DFT (r2SCAN) gives an O vacancy (charge +1; the missing O was bonded to 1 Ga and 2 Zn; nearest metals Ga at 1.6 Å, Zn at 1.9 Å, Zn at 2.1 Å, Ga at 2.9 Å and Zn at 3.4 Å) in non-crystalline Ga-Zn oxide of metal composition Ga:Zn = 1:2 (remark: not checked against measurements; a learned potential made the glass; this form is never the stable one in HSE06) an In, Ga and H hyperfine-induced ESR width (SD of the full spectrum about its centre) of 98.0 mT, an rms EPR linewidth ΔB_rms (whole pattern, In, Ga and H hyperfine structure, top-contributing nucleus left out) of 3.1 mT and an unpaired-spin participation ratio relative to the cell size (about 160 atoms) of 0.039. LAK on r²SCAN geometries predicts that an O vacancy holding one H (charge 0; as H on metal; the missing O was bonded to 3 Ga; nearest metals Ga at 2.0 Å, Ga at 2.1 Å, Ga at 2.1 Å, Ga at 3.0 Å and Ga at 3.2 Å) in glassy Ga2O3 (remark: not checked against measurements; a learned potential made the glass; this form is never the stable one in HSE06) has an In, Ga and H hyperfine-induced ESR width (SD of the full spectrum about its centre) of 145.4 mT, an rms EPR linewidth ΔB_rms (whole pattern, In, Ga and H hyperfine structure, top-contributing nucleus left out) of 3.7 mT and an unpaired-spin participation ratio relative to the cell size (about 180 atoms) of 0.023. HSE06 on r²SCAN geometries predicts that an O vacancy holding one H (charge 0; with one electron trapped on metals) in amorphous 1:2:1 indium-gallium-zinc oxide (remark: not checked against measurements; a learned potential made the glass; such forms are almost never the stable ones; some sites may ionize in a larger cell; some sites have a separate and much higher structure than the next lower charge's) has an rms width of the whole ESR spectrum from In, Ga and H hyperfine splittings (mean of 21 sites) of 324.6 mT, an rms width of the whole ESR spectrum from In, Ga and H hyperfine splittings (smallest of 21 sites) of 59.9 mT, an rms width of the whole ESR spectrum from In, Ga and H hyperfine splittings (largest of 21 sites) of 861.8 mT and a 1σ spread among 21 sites in the standard deviation of the whole electron spin resonance pattern due to indium, gallium and hydrogen hyperfine splittings of 244.3 mT. DFT (r2SCAN) gives an O vacancy holding one H (charge 0; as H on metal; the missing O was bonded to 1 In and 2 Ga; nearest metals Ga at 1.7 Å, Ga at 1.9 Å, In at 2.4 Å, Ga at 3.4 Å and Zn at 3.5 Å) in amorphous In-Ga-Zn oxide (In:Ga:Zn = 1:4:1) (remark: not checked against measurements; a learned potential made the glass; it may ionize in a larger cell; this form is never the stable one in HSE06) an In, Ga and H hyperfine-induced ESR width (SD of the full spectrum about its centre) of 128.2 mT, an rms EPR linewidth ΔB_rms (whole pattern, In, Ga and H hyperfine structure, top-contributing nucleus left out) of 48.4 mT and an unpaired-spin participation ratio relative to the cell size (about 170 atoms) of 0.025.